First-principles data

* TlCu6VO8 (Imm2): PBE+U calculated Eg sampled on the k-grid (possibly larger than the full-zone gap, set to 0 when less than 0.1 eV) 0.00 eV
* CdCr3Mn4O12 (R-3): PBE+U calculated Eg sampled on the k-grid (possibly larger than the full-zone gap, set to 0 when less than 0.1 eV) 0.11 eV